Simulation summary

Crystal  System  Theory  Remark  Result
amorphous In-Zn-O with In:Zn = 1:2  In atom (bonded to 5 O; 3.56 Å from the defect) at interstitial H (charge -1; as H on metal; nearest metals Zn at 1.7 Å, Zn at 1.7 Å, Zn at 1.8 Å, Zn at 2.8 Å and In at 3.2 Å)  r2SCAN  not checked against measurements; a learned potential made the glass; it may ionize in a larger cell; usually not the lowest form at this charge; without the cell's charged background, about 0.2 eV higher per unit of positive charge; with the core hole its sign may differ  initial-state In 1s binding-energy shift (relative to its element's mean in the defect-free film) -0.05 eV; initial-state In 1s binding-energy shift (relative to the same atom without the defect) -0.20 eV
In-Ga-Zn oxide (amorphous, 3:1:1 metal atomic ratio)  O atom (bonded to 3 In and 1 Ga; 3.84 Å from the defect) at interstitial H (charge -1; as H on metal; nearest metals Ga at 1.6 Å, Ga at 2.1 Å, Ga at 3.1 Å, In at 3.2 Å and In at 3.2 Å)  HSE06 on r²SCAN geometries  such values missed their lab check; a learned potential made the glass; usually not the lowest form at this charge  quadrupole coupling C_Q of ¹⁷O -3.18 MHz
gas-phase dissociative ionization e⁻ + ScCl2(OiPr) → ScCl2⁺ + OiPr + 2 e⁻  -  r²SCAN-D4//ωB97X-D3(BJ)  not checked against measurements  thermochemical threshold energy at 0 K 12.02 eV
Si(111), with one H on each top Si atom  etch step (*Si)SiH3 + HCl(g) → *SiH + SiH3Cl(g) (HCl breaking the last Si-Si back bond), 1.15 nm² cell  r²SCAN+rVV10  -  zero-point correction to the activation barrier (from the adsorbed state) -0.02 eV; zero-point correction to the transition-state energy (relative to the separated reactants) 0.01 eV; zero-point correction to the adsorption energy before reaction 0.03 eV; zero-point correction to the reaction energy (from the separated reactants to the separated products) 0.06 eV